Q: What does LDA give for GaAlP2N4 (space group Pmm2)?
A: The density of states within about 0.2 eV of the Fermi energy is 0.128 states/eV per atom.

Task: estimate the PBE result for CsCl-type RhMg (space group Pm-3m).
Answer: density of states within about 0.2 eV of the Fermi energy 0.868 states/eV per atom